DFT results

Task: estimate the r2SCAN+U+rVV10 result for AgCoNI3 (P-31m).
Answer: formation energy -0.12 eV per atom

Task: estimate the DFT (PBE) result for Ba2PbGeO6 (Fm-3m) (NM calculation).
Answer: formation energy -1.88 eV per atom

Task: estimate the DFT (PBE) result for Li8MgGe (P-4m2).
Answer: calculated band gap 0.00 eV

Task: estimate the DFT (PBE) result for CsBaVS4 (P21/m).
Answer: net magnetic moment 0.00 μB per atom

Q: What does DFT (r2SCAN) give for Cs2TlSrBr5 (C2)?
A: The formation energy is -1.92 eV per atom.

Task: estimate the DFT (r2SCAN) result for MgBe2Sb2 (P-3m1).
Answer: net magnetic moment 0.00 μB per atom

Q: What does DFT (PBE) give for Mo5Si2P (I4/mcm)?
A: The density is 8.26 g/cm³, the energy above competing phases is 86 meV/atom, the cohesive energy is 5.88 eV/atom and the states at Fermi level is 0.88 per eV per atom.

Q: What does DFT (r2SCAN) give for Mg2Mn3Pt5 (P4/m)?
A: The density is 13.13 g/cm³, the cohesive energy is 4.96 eV/atom and the states at Fermi level is 0.203 per eV per atom.